According to GFN1-xTB (tight binding), Al4As4GaInP2 (Pmm2, #25) (superlattice with 1/1 periodicity) has a θ_D^el of 308.6 K. At the PET-OMat-S (machine-learned potential) level, Ge2MoSi2W (Cmmm, #65) (superlattice with 1/1 periodicity) shows a θ_D^el of 523.2 K. According to MACE-MPA-0 (machine-learned potential), Al2As3GaIn3Sb3 (Pm, #6) (superlattice with 2/2 periodicity) has a θ_D^el of 227.9 K. At the MACE-MPA-0 (machine-learned potential) level, AlGa3N2P2 (Cm, #8) shows a θ_D^el of 410.0 K.